Computed values

Si DB (back bonds: 2 Si, 1 O) + H near the Al2O3/Si(001) interface, 0.6 Å deep in Si, interface 1, top Al2O3/Si(001) interface | r2SCAN meta-GGA (remark: one site in one model; a lower structure may be missing; the same calculation in HSE06 missed its lab check) | defect passivation energy with chemical potentials set by H2 molecules (Fermi energy at Si midgap, negative if exothermic) -1.10 eV
Mo((CH3)3CN)2(N(CH3)2)2 adsorbed on Mo(110) precovered with 4.6 H per nm², 1.75 nm² of surface per periodic cell | RPBE//rev-vdW-DF2 (remark: the same calculation in rev-vdW-DF2 missed its lab check on clean surfaces) | adsorption energy E_ads (negative = bound) -0.33 eV | ΔE_ads relative to the clean surface (positive = weaker adsorption) 0.11 eV
amorphous InGaZnO4 (cooled at 270 K/ps), Ga atom (bonded to 4 O at 1.83 to 1.92 Å), defect-free, quenched sample 4 | r2SCAN with semicore states (remark: such values missed their lab check; a learned potential made the glass) | ⁷¹Ga quadrupole coupling C_Q (eQV_zz/h) 18.7 MHz
stack of GeO2 on Ge(001) (model 2), interface no. 1 | r2SCAN meta-GGA (remark: one small model of the interface; the same calculation in HSE06 missed its lab check) | valence band offset, E_VBM(Ge) − E_VBM(a-GeO2) 2.55 eV | CBO, CBM of a-GeO2 minus CBM of Ge 1.12 eV
gas-phase dissociative electron attachment e⁻ + CH2=CMeCOOMe → CH3C(CH2)C(O)OCH2⁻ + H, parent molecule: methyl methacrylate | CCSD(T)//ωB97X-D3(BJ) (remark: not checked against measurements) | 0 K thermochemical limit for the reaction 3.57 eV
Si dangling bond, Si_3 backbonds, near the SiO2/Si0.75Ge0.25(001) interface with Si0.75Ge0.25 pseudomorphic to Si, 0.8 Å into the Si0.75Ge0.25 from interface 2, total charge -1, reaction: Si-H + H in a bond of the channel → bare Si + H2 | HISS + transition-state theory with a kT/h prefactor (remark: one path at one site in one model; the bonds that change differ from those named; the reactants have a lower arrangement; the same calculation in HSE06 missed its lab check) | common logarithm of the forward rate coefficient in s⁻¹, with zero-point correction, at 125 °C 0.9 | common logarithm of the forward rate coefficient in s⁻¹, with zero-point correction, at 400 °C 6.0
aqueous half-reaction [Pd(OH)2(H2O)4]²⁺ + 2 e⁻ ⇌ [Pd(OH)2(H2O)2] + 2 H2O | ωB97M-V/C-PCM//B3LYP-D4 with no outer waters and a literature proton hydration energy (remark: the same calculation in ωB97M-V/SMD missed its lab check) | standard potential E° vs. SHE 2.13 V
Ruddlesden-Popper Ca2ZrO4, stress-free, space group Pbca, the ideal Ruddlesden-Popper cell's axes a ≤ b | r2SCAN+rVV10 | cell parameter a 4.050 Å | cell length b 4.050 Å | c-axis lattice constant 11.768 Å | volume per formula unit 96.50 Å^3
bcc Mo(110) / 7.2 Cl atoms per nm² / hcp Ru(0001) junction, stacking from bottom to top, 14:15 coincidence cell, strain ≤ 1.4%, close-packed rows rotated by 11° from one crystal to the next | r2SCAN meta-GGA (remark: this method missed its lab check; an idealized interface; a lower structure may exist) | minimum work of separation 2.04 J m-2
Ta adatom on the Si-terminated C40 TaSi2(10-10) surface, top atoms rearranged into the most stable geometry found in the bulk-terminated surface cell | GGA-PBEsol (remark: the same calculation in r2SCAN missed its lab check on pure metals' adatoms; its lowest form is Ta on Si's site plus Si adatom; a lower path may exist; this form of the face wouldn't be stable in equilibrium) | migration energy perpendicular to [010] 2.20 eV | sum of formation and migration energies for diffusion across [010], stoichiometric composition at 300 °C 3.75 eV | TS energy across [010] relative to the unreconstructed defect 1.70 eV
hydroxylated m-HfO2(-111) with terminal and bridging OH coverages of 2.3 and 2.3 nm⁻², surface Hf atom (bonded to 6 O, and to N of the adsorbate; 1.8 Å below the adsorbate-free surface's top heavy atom) beside intact adsorbed 1,2,4-triazole, coverage = 0.76/nm2 | r2SCAN on r2SCAN+rVV10 geometries | net Bader charge of the hafnium atom in the ground state 2.66 e | q_Bader(Hf) with the core hole (hole charge included) 2.80 e
model SiOCH: methylated a-SiO2, 2.8 Si-CH3 nm⁻², 1.4 OH nm⁻², (ethylcyclopentadienyl)(pyrrolyl)ruthenium adsorbed on a full inhibitor layer of bis(dimethylamino)dimethylsilane (bound by SiMe2(NMe2)2 + H* → SiC4H12N* + C2H7N; 0.7 per nm²), supercell area 1.45 nm², p_gas = 10 Pa | transition-state theory on r2SCAN+rVV10 (remark: not checked against measurements; one patch of a glass that a learned potential made; the slab may have a lower form; with estimated vibrations) | log10 of the equilibrium site occupancy (fraction of sites) by the intact molecule at 250 °C, neglecting reactions -8.2
non-crystalline In-Zn oxide of metal composition In:Zn = 5:1, In atom (bonded to 6 O at 2.08 to 2.31 Å), defect-free, melt-quenched sample 1 | HSE06 on r2SCAN geometries (remark: such values missed their lab check, which had only other elements; a learned potential made the glass) | QCC C_Q for In-115 219 MHz
clean W(110), Mo(CO)6 adsorbed on a full inhibitor layer of 1,2,4-triazole (bound by triazole → C2H3N3*; 2.7 per nm²), cell footprint 1.48 nm² | transition-state theory on r2SCAN+rVV10 (remark: not checked against measurements; with estimated vibrations) | activation energy for molecular desorption from the Arrhenius equation at 250 °C 0.81 eV | log10 of the prefactor of molecular desorption in s⁻¹ at 250 °C 19.5 | common logarithm of k_des in s⁻¹ for the molecularly adsorbed species leaving intact at 150 °C 9.8 | common logarithm of k_des in s⁻¹ for the molecularly adsorbed species leaving intact at 250 °C 11.7 | common logarithm of k_des in s⁻¹ for the molecularly adsorbed species leaving intact at 350 °C 12.9
ring-C6 adsorbed on Al-terminated RuAl(100), ring-C6: a ring of bare carbon atoms | optB88-vdW//rev-vdW-DF2 (remark: the same calculation in rev-vdW-DF2 missed its lab check) | E_form using CH4 gas and H2 gas as references 13.00 eV
the gas-phase reaction SiCl3(NHMe) → SiHCl3 + HN=CH2 | PBE0-D3(BJ) (remark: not checked against measurements) | ΔH_rxn at 298 K 193.4 kJ mol⁻¹ | molar reaction entropy Δ_rS_m at 298 K and 1 bar 147 J/(mol K)
amorphous Si30B8O72 (borosilicate glass, 4 B : 15 Si), reaction Si-O + HF → Si-F + H-O of one molecule with one Si-O bond, one site chosen for a low-lying TS, d(Si–O) = 1.63 Å, ∠Si–O–Si = 133°, 4 O on the attacked Si, 2 Si on the leaving O | transition-state theory on r2SCAN+rVV10 (remark: not checked against measurements; the glass is a bond-switching model; may be several orders of magnitude too high; no tunnelling or back reaction) | log10 of the rate constant in s⁻¹ from the pre-reaction complex at 25 °C -5.4 | log10 of the reaction rate per bond in s⁻¹ at 25 °C, in equilibrium with the gas at 1 bar -5.4
gallium interstitial in amorphous InGaZnO4, total charge +3, sample mean over the set of cells | r2SCAN+rVV10 on r2SCAN geometries (remark: not checked against measurements; a learned potential made the glass) | migration barrier over 10 Å from the lowest-energy site 2.87 eV
reaction 7 CoSi(s) + Co(Me-amd)2(g) → 4 Co2Si(s) + Si3N4(s) + 7/2 C(s) + 9/2 CH4(g), Me-amd: N,N'-dimethylacetamidinate | RPBE//rev-vdW-DF2 (remark: this method missed its lab check, putting depositions too far uphill) | reaction energy (electronic) -7.73 eV | Δ_rG at 200 °C, p_i = 1 bar for every gas -9.45 eV | Δ_rG at 300 °C, p_i = 1 bar for every gas -9.73 eV | Δ_rG at 400 °C, p_i = 1 bar for every gas -10.01 eV
clean Cu(100), reaction BuSH → SH* + C4H9* (BuSH = butanethiol), cell footprint 1.01 nm² | rev-vdW-DF2//r2SCAN+rVV10 (remark: r2SCAN+rVV10 missed its lab check on barriers) | energy barrier with respect to the adsorbed state 0.97 eV | saddle-point energy relative to the isolated reactants -0.03 eV
amorphous Al2O3 surface at a coverage of 7.2 OH per nm², O atom (in a molecule with no bond to the surface; bonded to Ru; one of 4 alike) of intact adsorbed RuO4, coverage = 0.90/nm2 | r2SCAN ΔSCF on r2SCAN+rVV10 geometries (remark: not checked against measurements; one small patch, and a learned potential made the glass; the surface is metastable, as it has a lower form) | initial-state contribution to the O 1s core-level shift relative to O bonded to Ru in gas-phase RuO4 -0.64 eV
zincblende SiGe [No. 216], Tc substitutional on Si, an ordered alloy, charge -1, atom: Ge with 1 Tc at 2.39 Å and 3 Si at 2.40 Å, 2.4 Å from the defect | r2SCAN ΔSCF (remark: such values missed their lab check; one k-point can split like atoms by about 0.3 eV) | Ge 2p binding energy shift with respect to the pristine bulk -0.82 eV | initial-state component of the germanium 2p XPS chemical shift, referenced to the defect-free host -0.76 eV | ΔE_B(Ge 2p) due to final-state effects (vs. the pristine host) -0.06 eV
electron-impact fragmentation of GeH(NH2) gas into the positive ion GeH⁺ and the negative ion NH2⁻ | B2GP-PLYP-D3(BJ)//ωB97X-D3(BJ) (remark: not checked against measurements) | 0 K thermochemical limit for the reaction 10.84 eV
gas-phase dissociative ionization e⁻ + MoCl2(NCMe)2 → MoCl(NCMe)2 + Cl⁺ + 2 e⁻, NCMe: acetonitrile | B2GP-PLYP-D3(BJ)//ωB97X-D3(BJ) (remark: not checked against measurements) | 0 K thermochemical limit for the reaction 17.53 eV
Pt2Si (211) [No. 139], outer planes as cut: Si/Pt/Pt/Si at depths of 0.0/0.4/1.3/1.7 Å, axes: 4.0 × 4.0 × 6.0 Å | rev-vdW-DF2 (remark: not checked against measurements) | surface formation energy (at mid-range chemical potentials) 1.87 J m-2 | surface formation energy (Si-poor limit) 2.08 J m-2 | surface formation energy (Si-rich limit) 1.66 J m-2
HCOOH(ads) on Ru(10-11) | detailed balance with unit sticking on r2SCAN+rVV10//rev-vdW-DF2 (remark: the same calculation in rev-vdW-DF2 missed its lab check on binding energies) | log10 of the desorption rate constant in s⁻¹ at 200 °C 3.8 | log10 of the desorption rate constant in s⁻¹ at 300 °C 6.3 | log10 of the desorption rate constant in s⁻¹ at 400 °C 8.0
gaseous CFClBr2, name: dibromochlorofluoromethane | ωB97M-V//ωB97X-D3(BJ) (remark: not checked against measurements) | adiabatic IE with rearrangement upon ionization 10.35 eV | electron affinity (vertical) 0.01 eV | adiabatic electron affinity 1.27 eV | vertical detachment energy of the anion 2.93 eV
a-In–Ga–Zn–O with cation ratio In:Ga:Zn = 3:1:1, In atom (bonded to 6 O; to 5 O without the defect; 2.77 Å from the defect) at interstitial H (charge -1; as a hydroxyl; nearest metals In at 2.7 Å, In at 2.8 Å, In at 2.9 Å, Ga at 2.9 Å and Zn at 3.1 Å) | HSE06 on r2SCAN geometries (remark: such values missed their lab check, which had only other elements; a learned potential made the glass; it may ionize in a larger cell; metals trap two of the electrons, and in HSE06 such forms are almost never as stable as charge +1; includes a lasting rearrangement of the glass) | QCC C_Q for In-115 -183 MHz
perovskite SrHfO3, (001) film at -2% biaxial strain, space group P21/m | r2SCAN+rVV10 (remark: not checked against measurements) | calculated E_gap 4.80 eV
polar orthorhombic (Pca21) ZrO2 with Lu on 18.8% of the cation sites and compensating vacancies on 4.69% of the O sites, stress-free, one quasi-random Zr26Lu6O61 cell, single domain, axis 1 the long one and 3 along the polarization as counted from fluorite | r2SCAN meta-GGA (remark: not checked against measurements; the polar phase is strongly distorted) | piezoelectric modulus d31 2.6 pm/V | piezoelectric modulus d32 -3.5 pm/V | piezoelectric modulus d15 2.6 pm/V | piezoelectric modulus d24 9.5 pm/V
the gas-phase reaction ZnMe(NHtBu) → ZnMe + NHtBu | ωB97M-V//PBE0-D3(BJ) (remark: not checked against measurements) | bond dissociation energy at 298 K (as an enthalpy) 327.9 kJ mol⁻¹ | Gibbs free energy change of the reaction at 298 K and 1 bar 281 kJ mol⁻¹ | Gibbs free energy change of the reaction at 500 K and 1 bar 246 kJ mol⁻¹ | Gibbs free energy change of the reaction at 700 K and 1 bar 211 kJ mol⁻¹
non-crystalline In-Zn oxide of metal composition In:Zn = 1:1, O atom (neighbours Zn at 1.94 Å (which has 4 O), Zn at 1.97 Å (4 O), In at 2.13 Å (6 O); 2.43 Å from the defect) at an O vacancy (charge +2; the missing O was bonded to 4 In; nearest metals In at 2.1 Å, In at 2.3 Å, In at 2.3 Å, In at 2.6 Å and Zn at 3.0 Å) | LAK ΔSCF on r2SCAN geometries (remark: not checked against measurements; a learned potential made the glass; without the cell's charged background, about 0.2 eV higher per unit of positive charge) | E_B(O 1s) − ⟨E_B(O 1s, defect-free film)⟩ -0.65 eV